PBE-D3(BJ) predicts that SiO2 in the SSZ-35 (STF) framework at 1.5 bar and 330 K has a framework energy relative to the quartz phase of 10.8 kJ/mol per T.